DFT results

loss of one Cl atom from adsorbed SiCl2 to the Ru(0001) surface, leaving SiCl* and Cl*, at a silicon precoverage of 15.7 atoms per nm², simulation cell of 1.02 nm² in the surface plane | r²SCAN+rVV10//rev-vdW-DF2 (remark: not checked against measurements; the layer is metastable) | reaction energy at infinite separation of the adsorbed species: -0.51 eV
step in which adsorbed BH3 and adsorbed Cl react to give adsorbed BH2 and adsorbed HCl on Mo(110) | rev-vdW-DF2 (remark: not checked against measurements) | reaction energy at infinite separation of the adsorbed species: 2.29 eV